[r2SCAN] Y6Ga2O in P21/c: calculated electronic band gap = 0.00 eV
[HSE06] Al2SnTe4 in I4: calculated electronic band gap = 1.73 eV